r2SCAN+rVV10 run on GaN(0001), with three Cl for every four top Ga atoms, ligand transfer Cl* + Hhfac → hfac* + HCl, which hands hfac to a top Ga atom (originally bonded to 3 N and 2 Cl), 1.05 nm² cell (remark: the polar slab has an unscreened field) finished: net Bader charge on the reacting Ga atom at the saddle point = 1.75 e, net Bader charge on the reacting Cl atom at the saddle point = -0.29 e, net Bader charge on the reacting H atom at the saddle point = 0.39 e, net Bader charge on the reacting O atom at the saddle point = -1.24 e